SiO2(101) (α-cristobalite, 4.9 single silanols/nm²), band of the Si-O stretch of OH bonded to Hf and Si (one mode per cell) at the reacting site before the step O-Hf(NEtMe)(OH)2* + H2O → O-Hf(OH)3* + HNEtMe (earlier: Hf(NEtMe)4 binds at O-H and loses NEtMe as HNEtMe, then H2O replaces the grafted group's NEtMe with OH, releasing HNEtMe (twice)), in-plane cell area of 1.6 nm² | rev-vdW-DF2 | average length of the bonds undergoing the stretching vibration: 1.675 angstrom
reaction Al(N(CH3)2)2(Cp)* → Al(N(CH3)2)2* + (Cp)* on Al/Cu-terminated η2-CuAl(001) (axes b < c < a) | RPBE//rev-vdW-DF2 (remark: this method puts whole depositions too far uphill; an adsorbate's ring lies on the surface, and has nearly left its metal) | ΔE_r (each adsorbed species calculated separately): -0.59 eV
BP (F-43m) with 3.12% of the B atoms replaced by Si (1.3×10²¹ cm⁻³), without spin-orbit coupling, periodic arrangement of neutral dopant atoms, undoped bulk r2SCAN cell dimensions | LAK on r2SCAN geometries (remark: the same calculation in HSE06 missed its lab check) | calculated doping-induced change in the separation of the host-like conduction and valence band edges: -0.078 eV
bare Mo(110), Al atom (bonded to C and 2 Cl, and to 2 Mo of the surface) of intact adsorbed AlMeCl2, coverage 0.89 per nm² | r2SCAN ΔSCF on r2SCAN+rVV10 geometries (remark: not checked against measurements; at best metastable, as a reacted form is lower) | core-level Al 2p3/2 binding-energy shift (relative to Al bonded to C and 2 Cl in gaseous AlMeCl2, after adding the adsorbate-free surface's work function): -3.70 eV | initial-state part of the Al 2p3/2 shift (relative to Al bonded to C and 2 Cl in gaseous AlMeCl2, after adding the adsorbate-free surface's work function): -0.64 eV | final-state (screening) part of the Al 2p3/2 shift (relative to Al bonded to C and 2 Cl in gaseous AlMeCl2, after adding the adsorbate-free surface's work function): -3.06 eV
splitting of chemisorbed Ir(CH2CHCHCH2) into a iridium adatom and adsorbed CH2CHCHCH2 on Ir(100) | harmonic transition-state theory on RPBE//rev-vdW-DF2 | base-10 logarithm of the forward reaction rate constant in s⁻¹ at 200 °C: 0.7 | base-10 logarithm of the forward reaction rate constant in s⁻¹ at 300 °C: 2.8 | base-10 logarithm of the forward reaction rate constant in s⁻¹ at 400 °C: 4.3 | log10 of the reverse rate coefficient in s⁻¹ per surface site at 300 °C, for unit coverages of the reacting species: 3.5
monoclinic hafnium oxide [P21/c], Mg_Hf–Ti_Hf pair, charge -1, spin 1/2, about C1 symmetry, nucleus: O with 3 Hf at 2.03 to 2.16 Å, 2.9 Å from the atom with the most spin | HSE06 (remark: this charge is never the stable one) | l = 1 component of the spin population in the atom's PAW sphere: 0.023 electrons
pristine AlN(10-10), O atom (in C6O5W; bonded to C; 5.2 Å above the adsorbate-free surface's top heavy atom; one of 2 alike) of reacted W(CO)6 (split into C6O5W (on Al and N) and O (on Al)), coverage 1.08 × 10¹⁴ cm⁻² | r2SCAN+rVV10 (remark: other products may be lower) | bonded O–C distance: 1.14 angstrom
Ru(0001)-(2×2)-O (hcp hollow, 1/4 ML), band of the antisymmetric deformation of CH3 bonded to Ru (2 modes per cell) at the reacting site after the step Pt(MeCp)Me3 → Pt(MeCp)Me2* + Me*, in-plane cell area of 1.0 nm² | rev-vdW-DF2 (remark: not checked against measurements; the product may have lower forms) | absolute IR intensity A per cell (E-field perpendicular to the surface): 0.0 km/mol
amorphous oxide with a metal composition of In:Ga:Zn = 1:4:1, Ga atom (with a share of the trapped electrons; neighbours O at 1.91, 1.95 and 1.95 Å; nearest metal Ga at 2.48 Å; 4.45 Å from the defect) at an O vacancy holding one H (charge -1; as H on metal; the missing O was bonded to 1 In and 3 Ga; nearest metals Ga at 1.8 Å, Ga at 2.0 Å, In at 2.5 Å, Ga at 2.5 Å and Ga at 3.1 Å) | r2SCAN (remark: a learned potential made the glass; metals trap two of the electrons, and in HSE06 such forms are almost never as stable as charge +1) | change in atomic-sphere s occupancy Δn_s (same atom, with the defect minus without): 0.14
bare W(110), O atom (in C11H10Co2O5; bonded to C, and to W of the surface; one of 2 alike) of the adsorbed product of the step CCTBA → CO* + C11H10Co2O5* (CCTBA dissociates at its Co-C bond), coverage 0.88 per nm² | RPBE ΔSCF on r2SCAN+rVV10 geometries (remark: not checked against measurements; the product may have lower forms) | ΔE_B(O 1s) + Φ(adsorbate-free surface), relative to gaseous Co2(CO)6(HC≡CtBu), O bonded to C: -3.81 eV
wurtzite BeO [P63mc], K on Be's site, with the pure elements as reservoirs | rev-vdW-DF2 with HSE06 band edges (remark: not converged with the cell's size; not checked against measurements) | midgap formation energy: 7.45 eV | defect charge state q (E_F at midgap): -1 e
Re ad-cluster of 3 atoms on a freestanding MoS2 sheet one layer thick, lacking one in 16 of its top S atoms, without surface reaction | rev-vdW-DF2 (remark: the same calculation in r2SCAN+rVV10 missed its lab check; rests on an intact structure that is metastable against reacting with the surface; the flat form isn't level) | total energy difference, heaped or upright configuration minus flat-lying configuration: 0.09 eV
the gas-phase dissociative ionization e⁻ + TaCl4(hfac) → TaCl4⁺ + hfac + 2 e⁻, hfac: hexafluoroacetylacetonato | B2GP-PLYP-D3(BJ)//ωB97X-D3(BJ) (remark: not checked against measurements) | thermodynamic threshold energy at 0 K: 11.61 eV
unsupported (0001) slab of corundum-type α-Al2O3 (space group R-3c) containing 7 cation layers, hkl in the 4.8 × 4.8 × 13.0 Å setting, 2×2 supercell, unpassivated, 1 La-substituted Al sites per 78 Å² cell, dopants in the centre of the film | r2SCAN+rVV10 (remark: not checked against measurements) | average bond-vector distortion on doping, cation layer 1 from the surface, two-face average: 0.02 angstrom | average bond-vector distortion on doping, cation layer 2 from the surface, two-face average: 0.03 angstrom | average bond-vector distortion on doping, cation layer 3 from the surface, two-face average: 0.08 angstrom | average bond-vector distortion on doping, cation layer 4 from the surface, two-face average: 0.17 angstrom
F at the Σ3(111)[1-10] coherent twin boundary in fcc Al, substitutional at Al site, 7.24 solute atoms/nm² | PBEsol + Landauer transport (remark: the same calculation in r2SCAN missed its lab check on pure metals' clean boundaries; the solute hardly binds there; the solute's site lies off the boundary plane; the solute changed the boundary's structure; may not be converged) | additional specific resistance due to the solute: 0.769 fΩ m² | area-normalized resistance: 0.901 fΩ m² | average electron reflection coefficient: 57.0 % | conductance per area from the Landauer formula: 0.6325 ×10¹⁵ S/m²
gas-phase reaction CoCp(CO)2 + Si(OH)(OSiH3)3 → Co(OH)(CO)2 + Si(OSiH3)3(cyclo[CHCHCHCHCH]), second reactant: a molecular model of a lone silanol; surface modeled: silica | transition-state theory with Eckart tunneling on r2SCAN-D4//ωB97X-D3(BJ) (remark: not checked against measurements; another of the model's groups binds in the highest saddle, which may lie too low; needs a change of spin, so may be far slower; another path, which needs no crossing of spins, may set the rate) | log10 of the triplet-channel high-pressure limiting rate coefficient in cm³ molecule⁻¹ s⁻¹ at 100 °C: -45.6 | log10 of the triplet-channel high-pressure limiting rate coefficient in cm³ molecule⁻¹ s⁻¹ at 200 °C: -39.1 | log10 of the triplet-channel high-pressure limiting rate coefficient in cm³ molecule⁻¹ s⁻¹ at 300 °C: -35.2 | log10 of the triplet-channel high-pressure limiting rate coefficient in cm³ molecule⁻¹ s⁻¹ at 400 °C: -32.4
Si–N bond-breaking reaction between H3PO4 and SiF3-NHSiH3 (silicon nitride in the cluster approximation) under aqueous conditions, extra explicit waters: 2, etchant: 1 M, mechanism: associative | PBE0-D3(BJ)/SMD//B3LYP-D4 (remark: this method missed its lab check) | Gibbs free energy of the reactant complex relative to the separated reactants at 25 °C: 23.6 kJ mol⁻¹ | ΔG of the first intermediate (adduct) vs. separated reactants at 25 °C: 7.3 kJ mol⁻¹ | ΔG(separated reactants → TS2) at 25 °C (H transfer): 17.5 kJ mol⁻¹ | G_rel of intermediate 2 (adduct, 25 °C, reference: reactants at infinite separation): -10.6 kJ mol⁻¹ | ΔG(separated reactants → product complex) at 25 °C: -41.8 kJ mol⁻¹
diffusion of the N self-interstitial along the Σ13 (31-40) twin boundary in WC-type TaN | RPBE (remark: not checked against measurements) | ΔE_seg (reference: same defect in bulk TaN, negative = segregation favored): -4.64 eV
bare m-ZrO2(001) surface, ordered monolayer of the amine C10H6F17N (R-NH2 → RNH2*, R = 1H,1H,2H,2H-perfluorodecyl), Γ = 2.48 molecules nm⁻², 2/cell | r2SCAN+rVV10 on rev-vdW-DF2 geometries (remark: not checked against measurements; the surface may rebuild to a lower form; includes a rearrangement of the surface) | per-molecule reaction energy ΔE_r (from the uncoated surface and gaseous reactant, ΔE_r < 0 favorable): -2.41 eV
tetragonal strontium titanate [I4/mcm], Co_Ti, total magnetic moment 4 μB for q = -1 and 3 μB for q = -2 | DD-r2SCAN + one-dimensional multiphonon theory with HSE06 coupling (remark: a real capture probably passes through an excited state; depends on the cell's size; may include a distortion of the host itself; such values missed their lab check badly, and real capture can be far faster) | direct NMP electron capture cross section, 300 K, charge state -1: 8e-17 cm²
α-Al2O3 [R-3c], Ni on Al's site, charge -2, spin 1/2, about C1 symmetry, nucleus: Al with 6 O at 1.81 to 2.07 Å, 2.76 Å from the atom with the most spin | r2SCAN on HSE06 geometries (remark: the isotropic part lacks core polarization) | isotropic hyperfine parameter a for ²⁷Al: -2.16 MHz | ²⁷Al anisotropic hyperfine constant b (A∥ = a + 2b): 0.93 MHz
amorphous oxide with a metal composition of In:Ga:Zn = 2:1:1, O atom (neighbours Ga at 1.83 Å (which has 4 O), Ga at 1.95 Å (5 O), In at 2.16 Å (6 O)), quenched, defect-free, sample ID 8, 1 eV broadening applied, energy calibrant: measured ZnO peak | r2SCAN with half a core hole (remark: not checked against measurements; a learned potential made the glass) | O K-edge σ_abs at peak 1 of 2: 0.88 Mb | O K-edge absorption cross section at the 2nd of 2 peaks: 1.09 Mb
zinc oxide (ZnO), N_O–Na_Zn pair, most stable geometry for each charge state | r2SCAN (remark: not checked against measurements) | lowest eigenvalue of the elastic dipole tensor in charge state +2, with the Fermi level at the VBM (positive for lattice expansion): 21.3 eV | P_2 (principal elastic dipole components ordered P_1 ≤ P_2 ≤ P_3, positive = expansive), q = +2, E_F = E_VBM: 22.7 eV | maximum eigenvalue of the elastic dipole tensor P_ij for q = +2 and E_F = E_VBM (positive = expansive): 26.8 eV
amorphous oxide with a metal composition of In:Ga:Zn = 2:1:2, Zn atom (bonded to 3 O; to 4 O without the defect; 2.49 Å from the defect) at an O vacancy with one H 2.2 Å away (charge -1; as H on metal; the missing O was bonded to 1 In and 3 Zn; the metals nearest to the vacant site are Zn at 1.5 Å, In at 1.9 Å, Zn at 2.4 Å, Zn at 2.5 Å and Zn at 3.7 Å) | HSE06 on r2SCAN geometries (remark: such values missed their lab check; a learned potential made the glass; metals trap two of the electrons, and in HSE06 such forms are almost never as stable as charge +1) | ⁶⁷Zn quadrupole coupling constant (C_Q): 46.9 MHz